Computed values

formula, symmetry, case, method, result, measured
Cd2Hg2Zn3Te7, Cm, "As substituting for Te (site 2 of 7), 1 in 21", DFT (PBEsol), substitution energy 1.0 eV, -
GaSb, R-3m, "(11-20) surface, 8.7 Å film", HSE12s, calculated band gap 0.8 eV, "bulk GaSb (cubic, F-43m): band gap = 0.72 eV (300 K)"